{"formula": "amorphous oxide of Ga and Zn in the atomic ratio 5:1", "case": "O atom (neighbours Ga at 1.83 Å (which has 4 O), Ga at 1.94 Å (4 O), Ga at 2.09 Å (5 O); 3.92 Å from the defect) at an O vacancy (charge +1; the missing O was bonded to 4 Ga; nearest metals Ga at 1.8 Å, Ga at 2.0 Å, Ga at 2.2 Å, Ga at 2.4 Å and Ga at 3.0 Å)", "xc": "r²SCAN", "remark": "a learned potential made the glass; this form is never the stable one in HSE06", "net s spin on the atom (in its PAW sphere) [electrons]": 0.012, "net p spin on the atom (in its PAW sphere) [electrons]": 0.047}
{"formula": "Ga2O3 (amorphous)", "case": "Ga atom (neighbours O at 1.82, 1.85, 1.86 and 1.87 Å; nearest metal Ga at 3.05 Å; 5.21 Å from the defect) at an O vacancy holding one H (charge 0; as H on metal; the missing O was bonded to 4 Ga; nearest metals Ga at 1.7 Å, Ga at 2.2 Å, Ga at 2.2 Å, Ga at 2.3 Å and Ga at 3.4 Å)", "xc": "r²SCAN", "remark": "a learned potential made the glass; this form is never the stable one in HSE06", "net s spin on the atom (in its PAW sphere) [electrons]": 0.005, "net p spin on the atom (in its PAW sphere) [electrons]": 0.002, "net d spin on the atom (in its PAW sphere) [electrons]": 0.001}
{"formula": "amorphous In-Ga-Zn oxide (In:Ga:Zn = 2:3:1)", "case": "Ga atom (neighbours O at 1.82, 1.86 and 1.87 Å; nearest metal Zn at 2.97 Å; 1.9 Å from the defect) with the most spin in its sphere at an O vacancy holding one H (charge 0; as H on metal; the missing O was bonded to 1 In, 2 Ga and 1 Zn; nearest metals Ga at 1.9 Å, Zn at 2.1 Å, Ga at 2.5 Å, In at 2.7 Å and Ga at 3.3 Å)", "xc": "HSE06 on r2SCAN geometries", "remark": "a learned potential made the glass; it may ionize in a larger cell; this form is never the stable one in HSE06", "net s spin on the atom (in its PAW sphere) [electrons]": 0.083, "net p spin on the atom (in its PAW sphere) [electrons]": 0.070, "net d spin on the atom (in its PAW sphere) [electrons]": 0.016}
{"formula": "amorphous oxide of Ga and Zn in the atomic ratio 1:1", "case": "O atom (neighbours Ga at 1.85 Å (which has 4 O), Ga at 1.86 Å (3 O), Zn at 1.91 Å (4 O); 2.82 Å from the defect) at an O vacancy holding one H (charge 0; as H on metal; the missing O was bonded to 1 Ga and 2 Zn; nearest metals Ga at 1.7 Å, Zn at 2.0 Å, Zn at 2.1 Å, Ga at 2.9 Å and Zn at 3.3 Å)", "xc": "r²SCAN", "remark": "a learned potential made the glass; it may ionize in a larger cell; this form is never the stable one in HSE06", "net s spin on the atom (in its PAW sphere) [electrons]": 0.010, "net p spin on the atom (in its PAW sphere) [electrons]": 0.027}
{"formula": "amorphous indium gallium zinc oxide with an atomic ratio of In:Ga:Zn = 1:3:6", "case": "In atom (neighbours O at 2.04, 2.08, 2.17, 2.20 and 2.25 Å; nearest metal Ga at 3.11 Å; 2.75 Å from the defect) at an O vacancy holding one H (charge 0; as H on metal; the missing O was bonded to 1 In, 2 Ga and 1 Zn; nearest metals Zn at 1.7 Å, Ga at 1.9 Å, Ga at 2.3 Å, In at 2.7 Å and Ga at 3.2 Å)", "xc": "LAK on r2SCAN geometries", "remark": "a learned potential made the glass; it may ionize in a larger cell; this form is never the stable one in HSE06", "net s spin on the atom (in its PAW sphere) [electrons]": 0.006, "net p spin on the atom (in its PAW sphere) [electrons]": 0.000, "net d spin on the atom (in its PAW sphere) [electrons]": 0.000}
{"formula": "amorphous indium gallium zinc oxide with an atomic ratio of In:Ga:Zn = 1:4:1", "case": "In atom (neighbours O at 2.13, 2.16, 2.20, 2.21, 2.21 and 2.25 Å; nearest metal Zn at 3.03 Å; 6.15 Å from the defect) at an O vacancy holding one H (charge 0; as H on metal; the missing O was bonded to 1 In and 2 Ga; nearest metals Ga at 1.7 Å, Ga at 2.1 Å, In at 3.0 Å, Ga at 3.2 Å and Ga at 3.3 Å)", "xc": "LAK on r2SCAN geometries", "remark": "a learned potential made the glass; it may ionize in a larger cell; this form is never the stable one in HSE06", "net s spin on the atom (in its PAW sphere) [electrons]": 0.004, "net p spin on the atom (in its PAW sphere) [electrons]": 0.001, "net d spin on the atom (in its PAW sphere) [electrons]": 0.000}
{"formula": "amorphous oxide of In and Ga in the atomic ratio 1:2", "case": "Ga atom (neighbours O at 1.86, 1.91, 1.93 and 1.97 Å; nearest metal In at 3.08 Å; 2.0 Å from the defect) at an O vacancy (charge +1; the missing O was bonded to 1 In and 2 Ga; nearest metals Ga at 2.0 Å, In at 2.0 Å, Ga at 2.5 Å, Ga at 3.0 Å and Ga at 3.4 Å)", "xc": "r²SCAN", "remark": "a learned potential made the glass; this form is never the stable one in HSE06", "net s spin on the atom (in its PAW sphere) [electrons]": 0.015, "net p spin on the atom (in its PAW sphere) [electrons]": 0.016, "net d spin on the atom (in its PAW sphere) [electrons]": 0.007}
{"formula": "amorphous indium gallium zinc oxide with an atomic ratio of In:Ga:Zn = 2:1:2", "case": "In atom (neighbours O at 2.03, 2.13, 2.19 and 2.22 Å; H at 1.84 Å; nearest metal Zn at 3.12 Å; 1.84 Å from the defect) at an O vacancy holding one H (charge 0; as H on metal; the missing O was bonded to 2 In and 1 Zn; nearest metals Zn at 1.8 Å, In at 2.2 Å, In at 2.3 Å, Zn at 2.9 Å and Ga at 3.5 Å)", "xc": "HSE06 on r2SCAN geometries", "remark": "a learned potential made the glass; it may ionize in a larger cell; this form is never the stable one in HSE06", "net s spin on the atom (in its PAW sphere) [electrons]": 0.028, "net p spin on the atom (in its PAW sphere) [electrons]": 0.021, "net d spin on the atom (in its PAW sphere) [electrons]": 0.003}
{"formula": "InGaZnO4 (amorphous)", "case": "H atom (neighbours Zn at 1.78 Å (which has 3 O), In at 1.92 Å (5 O); nearest O at 2.59 and 2.71 Å) at an O vacancy holding one H (charge 0; as H on metal; the missing O was bonded to 1 In, 1 Ga and 2 Zn; nearest metals Ga at 2.0 Å, Zn at 2.2 Å, In at 2.3 Å, Zn at 2.4 Å and In at 3.5 Å)", "xc": "HSE06 on r2SCAN geometries", "remark": "a learned potential made the glass; it may ionize in a larger cell; this form is never the stable one in HSE06", "net s spin on the atom (in its PAW sphere) [electrons]": 0.015}
{"formula": "amorphous oxide of In and Zn in the atomic ratio 5:1", "case": "In atom (neighbours O at 2.08, 2.09, 2.14, 2.20 and 2.23 Å; nearest metal Zn at 2.92 Å; 2.09 Å from the defect) at an O vacancy with one H 2.6 Å away (charge 0; as H on metal; the missing O was bonded to 3 In; the metals nearest to the vacant site are In at 2.0 Å, In at 2.1 Å, In at 2.3 Å, Zn at 3.3 Å and Zn at 3.3 Å)", "xc": "r²SCAN", "remark": "a learned potential made the glass; it may ionize in a larger cell; this form is never the stable one in HSE06", "net s spin on the atom (in its PAW sphere) [electrons]": 0.006, "net p spin on the atom (in its PAW sphere) [electrons]": 0.005, "net d spin on the atom (in its PAW sphere) [electrons]": 0.004}
{"formula": "amorphous In-Ga-Zn oxide (In:Ga:Zn = 3:2:1)", "case": "In atom (neighbours O at 2.07, 2.08, 2.15 and 2.26 Å; nearest metal Ga at 2.93 Å; 2.93 Å from the defect) at an O vacancy holding one H (charge 0; as H on metal; the missing O was bonded to 4 In; nearest metals In at 2.1 Å, In at 2.1 Å, In at 2.1 Å, In at 2.6 Å and In at 2.9 Å)", "xc": "HSE06 on r2SCAN geometries", "remark": "a learned potential made the glass; it may ionize in a larger cell; this form is never the stable one in HSE06", "net s spin on the atom (in its PAW sphere) [electrons]": 0.072, "net p spin on the atom (in its PAW sphere) [electrons]": 0.070, "net d spin on the atom (in its PAW sphere) [electrons]": 0.014}
{"formula": "amorphous indium gallium zinc oxide with an atomic ratio of In:Ga:Zn = 3:1:2", "case": "O atom (neighbours Ga at 1.83 Å (which has 4 O), In at 2.06 Å (6 O), In at 2.13 Å (4 O); 3.26 Å from the defect) at an O vacancy with one H 2.7 Å away (charge 0; as H on metal; the missing O was bonded to 1 In, 1 Ga and 2 Zn; the metals nearest to the vacant site are Ga at 1.7 Å, In at 2.0 Å, Zn at 2.8 Å, Zn at 3.0 Å and Zn at 3.0 Å)", "xc": "HSE06 on r2SCAN geometries", "remark": "a learned potential made the glass; it may ionize in a larger cell; this form is never the stable one in HSE06", "net s spin on the atom (in its PAW sphere) [electrons]": 0.005, "net p spin on the atom (in its PAW sphere) [electrons]": 0.040}